Task: estimate the HSE06 result for CuGa2AsS2 in I-4m2 (-1% [100] uniaxial strain).
Answer: calculated VBM–CBM gap 1.1 eV

Task: estimate the TM result for Cd2Mg2S3Se in Pmm2.
Answer: formation energy -1.0 eV atom⁻¹